Simulation summary

Task: estimate the MS-B86bl result for Hf6CNO (space group P312).
Answer: mean atomic volume 15 A^3/atom

Task: estimate the GGA-PBEsol result for Ag5Sn (space group R32) (remark: without LO-TO splitting).
Answer: highest-frequency Γ mode without LO–TO splitting 165 cm-1

Task: estimate the r²SCAN result for OsLuSi₃ (space group I4mm).
Answer: mean atomic volume 17 A^3/atom

Task: estimate the vdW-DF-cx result for IrCuK₂H₆ (space group P3̄m1) (remark: without LO-TO splitting).
Answer: highest-frequency Γ mode without LO–TO splitting 1935 cm-1

Task: estimate the EAM (force field) result for L12 PdCu3 (space group Pm-3m) (at 3 GPa).
Answer: wavenumber of the lowest-lying optical phonon at the Brillouin zone centre (negative if imaginary) 148.6 cm-1

Q: What does GGA-PBEsol give for NaTaOCl4 (space group C2) (-0.8% biaxial strain in the (100) plane)?
A: The calculated direct band gap is 2.677 eV.

Q: What does HSE give for Ti2ZnGe (space group P4/mmm)?
A: The mean atomic volume is 15 A^3/atom.

Q: What does r²SCAN give for RbCl (space group R3m)?
A: The mass density is 2.785 g/cc, the mean NN distance is 3.297 Å, the lattice constant a is 4.556 Å, the c is 24.06 Å and the shortest interatomic distance involving Rb is 3.288 Å.
Measurements on RbCl (cubic, Fm-3m) find a density of 2.76 g/cm³ (298 K).

Task: estimate the RS-DDH result for ZrKCs₂OCl₅ (space group I4mm).
Answer: calculated band-gap energy 6.9 eV

Q: What does HISS give for In2SbSe (space group P4/mmm)?
A: The mean atomic volume is 26 A^3/atom.

Task: estimate the r²SCAN result for CoLaP (space group I4₁md) ((001) plane strained biaxially by -0.8%).
Answer: lattice constant a 4.043 Å, c 13.69 Å, mass density 6.793 g/cc, mean NN distance 2.533 Å, shortest Co–neighbor distance in the first coordination shell 2.308 Å and longest Co bond length in the first coordination shell 2.309 Å

Q: What does LDA give for BiVTi₂ (space group P4/mmm)?
A: The formation energy is -0.1 eV/atom.